DFT results

LiAgC2 in P-6m2 was studied in r2SCAN meta-GGA, where its orientationally averaged effective hole mass (harmonic average) equals 1.296 m0.
Within DFT (PBEsol), CaCuPH in P63mc is found to have an E_form of -0.55 eV per atom.
Within SCAN, Hf3NbO8 in P-4m2 (remark: doubtful: it includes the strain energy of another functional's geometry) is found to have an E_form of -3.52 eV per atom.
Ag5Cu in P4/mmm was studied in r2SCAN meta-GGA, where its elastic tensor component C33 equals 120.6 GPa, its elastic tensor component C44 equals 42.06 GPa, its Poisson's ratio (Hill) equals 0.391, its aggregate compressional wave velocity VP equals 3.762 km/s, its speed of sound (shear waves, polycrystal) equals 1.594 km/s and its Debye temperature (elastic) equals 211.4 K.